r2SCAN+rVV10 gives ε-MoO₃ an incompressibility of 61 GPa.